Calculated properties

bare InAs(110), etch step (*As)(*AsCl)(*Cl)2InCl → the surface without it + InCl3(g) (InCl3 leaving; once the site has reacted with 3 Cl2), 1.57 nm² cell by r2SCAN+rVV10 (remark: the saddle covers only part of the step) => In–As distance at the saddle point, shorter of two bonds broken by the reaction 3.01 Å, In-As interatomic distance at the saddle point, longer of two bonds the reaction breaks 3.87 Å, interatomic Cl-In distance in the activated complex (bond cleaved by the reaction) 2.61 Å, interatomic Cl-As distance in the activated complex (bond cleaved by the reaction) 2.94 Å, lower bound on the imaginary frequency of the transition state 40 1/cm